* bare Pnma-NiSi(010) (shortest cell edge along b), surface Ni atom (bonded to H and 4 Si, and to Si of the adsorbate; 0.1 Å above the adsorbate-free surface's top heavy atom) beside intact adsorbed SiH2(NHtBu)2, coverage 0.44 per nm²: RPBE ΔSCF on r2SCAN+rVV10 geometries (remark: its lab check passed, but had no case like this; the thin slab distorts; the surface is metastable, as it has a lower form; its calibration, in a metal, may not carry over) BE(Ni 2p3/2) relative to the Fermi edge with single-line experimental calibration 853.45 eV